Calculated properties

compound, symmetry, theory, density of states at the Fermi level [per eV per atom]
Sc4Pt2Ga, R-3m, r2SCAN, 0.62